Computed values

According to r2SCAN, IrSnTh(11-21) surface (P-62m) has a r2SCAN molecular adsorption energy of CH4 of -0.23 eV.